Computed values

Crystal & Space group & System & Theory & Remark & Total energy minus that of the Pmm2 configuration in which 38% of pairs are unlike [meV/atom] \\
\hline
orthorhombic ordered In$_{0.625}$Ga$_{0.375}$As & Pmm2 & ordered, space group Pmm2, 54% unlike pairs & optB88-vdW & doubtful: it includes the strain energy of another functional's geometry & 0.074 \\